When adsorbed CHCHCHCCH on Si-terminated NiSi2(111) is calculated with rev-vdW-DF2 (remark: this method missed its lab check), the energy of formation from CH4(g) and H2(g) is 6.29 eV.
When AlH adsorbed on Al-terminated RuAl(100) is calculated with optB88-vdW//rev-vdW-DF2 (remark: the same calculation in rev-vdW-DF2 missed its lab check), the formation energy referenced to solid aluminum and H2 gas is 0.13 eV.
When the surface vacancy on fcc Rh(210) (in a larger cell of 180 sites, ideal cut) is calculated with DFT (PBEsol) (remark: not checked against measurements; this ideal face wouldn't be stable in equilibrium), the formation energy referenced to the bulk is -0.02 eV.
When O at an interstitial site in low-density amorphous InGaZnO4, ρ = 5.24 g cm⁻³ (at a site where it rests at charge 0 as a peroxide ion, with O bonded to Ga at 1.94 Å, Ga at 1.97 Å, and O bonded to Zn at 1.97 Å, In at 2.34 Å, Fermi level at the conduction band minimum, against ½O2) is calculated with DD-PBE0 (remark: a learned potential made the glass; not checked against measurements, and a related check on crystals missed; one site in one model; includes a lasting rearrangement of the glass), the formation energy in charge state -2 is -1.88 eV.
When amorphous Ta50N32O18 with one tantalum atom removed (mean over sites) is calculated with RPBE on r2SCAN geometries (remark: not checked against measurements; a learned potential made the glass; sites were chosen for an easy hop of the host's atom), the formation energy under Ta-rich conditions (μ_Ta set to bulk Ta) is 0.20 eV.
We ran HISS on a-InGaZnO (In:Ga:Zn = 3:1:2) with one O atom replaced by N (at an O site originally bonded to Ga at 1.88 Å, Zn at 2.01 Å, In at 2.10 Å, In at 2.16 Å, Fermi level at the conduction band minimum, against ½N2 and ½O2) (remark: a learned potential made the glass; not checked against measurements, and a related check on crystals missed; a single hole may be bound too weakly; one site in one model; may include the glass's own relaxation) and found that its formation energy in charge state 0 is 4.82 eV.
We ran r2SCAN meta-GGA on the Al adatom on fcc Al(331) (ideal cut) (remark: not checked against measurements) and found that its formation energy referenced to the bulk is 0.30 eV.
We ran r2SCAN+rVV10//rev-vdW-DF2 on RhH(CO)2 adsorbed on Al/Rh-terminated RhAl(110) (remark: the same calculation in rev-vdW-DF2 missed its lab check) and found that its formation energy relative to Rh(s), CH4(g), H2O(g) and H2(g) is 2.50 eV.
When one added water molecule (whole or as two hydroxyls) in amorphous Ga-Zn oxide (Ga:Zn = 1:5) (at a site beside a void where it rests at charge 0 as two hydroxyls, with O bonded to Zn at 2.02 Å, Zn at 2.03 Å, Zn at 2.22 Å, and O bonded to Zn at 1.99 Å, Zn at 2.03 Å, Zn at 2.08 Å, Fermi level at the conduction band minimum, against water vapour) is calculated with HSE06 hybrid DFT (remark: a learned potential made the glass; not checked against measurements, and a related check on crystals missed; without dispersion; one site in one model; includes a lasting rearrangement of the glass), the formation energy in charge state 0 is -1.37 eV.
When interstitially incorporated H close to where the Al2O3 film meets the 4H-SiC(0001) substrate (3.7 Å into the amorphous Al2O3 from interface 1, the Si face, (0001), of 4H-SiC against Al2O3, bonded to 1 O at charge +1, bonded to 2 Al at charge -1, Fermi level at the VBM of 4H-SiC, against H2 molecules) is calculated with HISS (remark: one site in one model; its depth differs with its charge; not checked against measurements), the defect formation energy in charge state +1 is -2.09 eV and the defect formation energy in charge state -1 is 3.10 eV.
We ran r2SCAN meta-GGA on oxygen interstitial defect in a-In-Zn-O, In/Zn = 2/1 (at a site where it rests at charge 0 as a peroxide ion, with O bonded to Zn at 2.03 Å, In at 2.18 Å, Zn at 2.44 Å, and O bonded to Zn at 2.09 Å, In at 2.28 Å, In at 2.56 Å, Fermi level at the conduction band minimum, against ½O2) (remark: a learned potential made the glass; not checked against measurements, and a related check on crystals missed; a single hole may be bound too weakly; one site in one model) and found that its formation energy in charge state -1 is 0.49 eV.
When the Ir adatom on fcc Ir(311) (ideal cut) is calculated with r2SCAN meta-GGA (remark: not checked against measurements; uses lower magnetic states in which it wasn't relaxed), the formation energy referenced to the bulk is 0.53 eV.
When atomic O adsorbed on Mo(110) precovered with 7.1 C per nm² (1.12 nm² cell) is calculated with r2SCAN+rVV10//rev-vdW-DF2 (remark: the same calculation in rev-vdW-DF2 missed its lab check on clean surfaces; the surface itself rearranges; the layer rearranges into a lower form than its reference; the layer has a lower arrangement that the search missed; the search may have missed a lower arrangement of the layer; may include a further rebuilding of the surface), the energy of formation from H2O(g) and H2(g) is -1.99 eV and the ΔΔE_ads vs. clean surface (positive = weaker binding) is -0.07 eV.
We ran RPBE//rev-vdW-DF2 on the Mo(NH)Br4 adsorbate on the mixed molybdenum/nitrogen termination of beta-Mo2N(001) (remark: the same calculation in rev-vdW-DF2 missed its lab check) and found that its formation energy relative to Mo(s), HBr(g), NH3(g) and H2(g) is -4.87 eV.
When O_i defect in amorphous In-Ga-Zn oxide, cation ratio In:Ga:Zn = 2:3:1 (at a site where it rests at charge 0 as a peroxide ion, with O bonded to Ga at 2.11 Å, In at 2.20 Å, In at 2.54 Å, and O bonded to Ga at 2.16 Å, In at 2.17 Å, In at 2.48 Å, Fermi level at the conduction band minimum, against ½O2) is calculated with HSE06 (relaxed in HSE06) (remark: a learned potential made the glass; not checked against measurements, and a related check on crystals missed; one site in one model), the formation energy in charge state 0 is 0.94 eV.
When Al(CH3CH(CH2)CH3)3F adsorbed on the Al/Ir-terminated IrAl(110) surface is calculated with RPBE//rev-vdW-DF2 (remark: the same calculation in rev-vdW-DF2 missed its lab check; a bond is so stretched that an adsorbate may be little more than its pieces), the formation energy relative to Al(s), CH4(g), HF(g) and H2(g) is 8.82 eV.
When hydrogen interstitial defect in a-In-Zn-O, In/Zn = 5/1 (mean over 4 sites with 1 In + 1 Zn around the site, Fermi level at the conduction band minimum, against ½H2) is calculated with HSE06 hybrid DFT (remark: a learned potential made the glass; not checked against measurements), the formation energy E_f of the -1 charge state (-1 state restricted to the hydride) is 1.58 eV.
When Co(PF2) adsorbed on CoAl(110) exposing both Al and Co atoms is calculated with rev-vdW-DF2 (remark: this method missed its lab check), the formation energy relative to Co(s), HF(g), PH3(g) and H2(g) is -1.34 eV.
When adsorbed Al(CH3)Br on Al-terminated Al3Ta(110) is calculated with rev-vdW-DF2 (remark: this method missed its lab check), the formation energy relative to Al(s), HBr(g), CH4(g) and H2(g) is -1.50 eV.
We ran r2SCAN meta-GGA on interstitial N2 in amorphous In-Zn-O (In:Zn = 1:2) (at a site beside a void where it rests at charge 0 as an N2 molecule, with N bonded to In at 2.40 Å, and N bonded to Zn at 2.35 Å, Fermi level at the conduction band minimum, against N2 gas) (remark: a learned potential made the glass; not checked against measurements; without dispersion; one site in one model) and found that its formation energy in charge state 0 is 1.27 eV.
When interstitial N2 in amorphous Ga-Zn-O (Ga:Zn = 1:2) (at a site beside a void where it rests at charge 0 as an N2 molecule, with N bonded to Zn at 2.50 Å, and N bonded to no metal, Fermi level at the conduction band minimum, against N2 gas) is calculated with HISS (remark: a learned potential made the glass; not checked against measurements; without dispersion; one site in one model), the formation energy in charge state 0 is 0.32 eV.
We ran HSE06 hybrid DFT on an H interstitial near where Al2O3 meets the (0001) face of GaN (3.7 Å into the amorphous Al2O3 from interface 1, the Ga face, (0001), of GaN against Al2O3, bonded to 1 O at charge +1, bonded to 1 Al at charge -1, Fermi level at the VBM of GaN, against H2 molecules) (remark: one site in one model; not checked against measurements) and found that its defect formation energy in charge state 0 is 2.40 eV and its defect formation energy in charge state -1 is 3.42 eV.
We ran optB88-vdW//rev-vdW-DF2 on Hf(NH2)(HI)I2 adsorbed on HfN(100) exposing both Hf and N atoms (remark: the same calculation in rev-vdW-DF2 missed its lab check; the program warned about an electronic state) and found that its formation energy relative to Hf(s), HI(g), NH3(g) and H2(g) is -7.31 eV.
When (O2)_i in amorphous In–Ga–Zn–O (In:Ga:Zn = 3:1:1) (at a site beside a void where it rests at charge 0 as a triplet O2 molecule, with O bonded to no metal, and O bonded to no metal, Fermi level at the conduction band minimum, against O2 gas) is calculated with HSE06 (relaxed in HSE06) (remark: a learned potential made the glass; not checked against measurements, and a related check on crystals missed; without dispersion; one site in one model), the formation energy in charge state -2 is 0.47 eV.